DFT results

Crystal & Space group & Case & Functional & Remark & Average outward relaxation of the first-neighbor shell around the defect [Å] & Largest atomic shift in the host crystal [Å] \\
\hline
AlIn$_{6}$P$_{5}$Sb$_{2}$ & P1, #1 & neutral point defect $\mathrm{Vac_{In}}$ (site 1 of 6), 28-site supercell & DFT-r2SCAN & - & -0.388 & 0.756 \\
GeSi11 & Fmm2 & neutral Si vacancy (site 5 of 8), 36-atom cell & DFT-r2SCAN & - & -0.091 & 0.180 \\
In5AlPSb5 & P1 & neutral In vacancy (site 5 of 5), 36-atom cell & DFT-r2SCAN & - & -0.457 & 0.730 \\
Ta3MoC2 & P3m1 & neutral Ta vacancy (site 1 of 3), 24-atom cell & DFT-r2SCAN & - & 0.062 & 0.082 \\
Au$_{4}$Pd$_{3}$ & Immm, #71 & neutral point defect $\mathrm{Vac_{Pd}}$ (next to 9 Au and 3 Pd), 35-site supercell & DFT-r2SCAN & - & -0.035 & 0.055 \\
Sn$_{4}$IrPd$_{3}$La$_{2}$ & P-4m2, #115 & neutral point defect $\mathrm{Vac_{Sn}}$ (site 1 of 3), 30-site supercell & DFT-PBEsol & doubtful: the cell's symmetry or starting geometry may have kept it from a lower structure & -0.768 & 0.784 \\
HfGeO4 & C2/c & neutral Ge-on-Hf antisite, 24-atom cell & DFT-r2SCAN & - & -0.035 & 0.199 \\
ordered In$_{0.5}$Ga$_{0.25}$Al$_{0.25}$Sb & Pm, #6 & neutral point defect $\mathrm{Vac_{Al}}$ (site 2 of 2), 32-site supercell & DFT-r2SCAN & - & -0.205 & 0.466 \\
GaIr$_{2}$Ti & I4/mmm, #139 & neutral point defect $\mathrm{Ir_{Ga}}$, 32-site supercell & DFT-r2SCAN & - & -0.014 & 0.170 \\
Ge$_{4}$Si$_{11}$C & Cm, #8 & neutral point defect $\mathrm{Vac_{Si}}$ (site 2 of 11), 32-site supercell & DFT-PBEsol & - & -0.254 & 0.609 \\
Al$_{3}$Ru$_{5}$Ta$_{2}$ & P-1, #2 & neutral point defect $\mathrm{Al_{Ta}}$, 30-site supercell & DFT-r2SCAN & - & -0.021 & 0.040 \\
BaCuO2 & P4/mmm & neutral O vacancy, 32-atom cell & DFT-r2SCAN & - & 0.066 & 0.168 \\
LaCoIn5 & P4/mmm & neutral La-on-In antisite (12-fold site), 28-atom cell & DFT-r2SCAN & - & 0.026 & 0.085 \\
Si$_{3}$C & P-3m1, #164 & neutral point defect $\mathrm{C_{Si}}$ (next to 3 C), 32-site supercell & DFT-r2SCAN & - & -0.062 & 0.325 \\
SnCdAg$_{2}$S$_{2}$Se$_{2}$ & C2, #5 & neutral point defect $\mathrm{S_{Sn}}$, 32-site supercell & DFT-r2SCAN & - & -0.023 & 0.353 \\
CaMn2Bi2 & P-3m1 & neutral Mn vacancy, 30-atom cell & DFT-r2SCAN & - & -0.034 & 0.087 \\
Bi$_{2}$TlCl$_{7}$ & P-1, #2 & neutral point defect $\mathrm{Vac_{Cl}}$ (site 2 of 7), 40-site supercell & DFT-PBEsol & - & 0.035 & 0.331 \\
In$_{2}$Rh & I4/mcm, #140 & neutral point defect $\mathrm{In_{Rh}}$, 24-site supercell & DFT-r2SCAN & - & 0.129 & 0.329 \\
PdRu$_{3}$Sc$_{4}$ & P4/mmm, #123 & neutral point defect $\mathrm{Vac_{Pd}}$, 32-site supercell & DFT-r2SCAN & - & -0.049 & 0.049 \\
Zn$_{2}$Ag$_{5}$Mg$_{5}$ & C2/m, #12 & neutral point defect $\mathrm{Vac_{Ag}}$ (13-fold site), 36-site supercell & DFT-r2SCAN & - & -0.018 & 0.110 \\
Fe$_{2}$TiSr$_{3}$O$_{9}$ & P-3m1, #164 & neutral point defect $\mathrm{Vac_{Sr}}$ (site 2 of 2), 45-site supercell & DFT-r2SCAN & - & 0.073 & 0.141 \\
Cr$_{3}$GeC & Cmcm, #63 & neutral point defect $\mathrm{C_{Ge}}$, 30-site supercell & DFT-r2SCAN & doubtful & -0.221 & 0.425 \\
NiPt$_{6}$Co$_{5}$ & Immm, #71 & neutral point defect $\mathrm{Vac_{Pt}}$ (next to 7 Co, 1 Ni and 4 Pt), 36-site supercell & DFT-r2SCAN & - & -0.061 & 0.086 \\
Al$_{6}$Cu$_{2}$NiPt & P3m1, #156 & neutral point defect $\mathrm{Vac_{Cu}}$ (next to 8 Al and 3 Pt), 30-site supercell & DFT-r2SCAN & - & -0.036 & 0.105 \\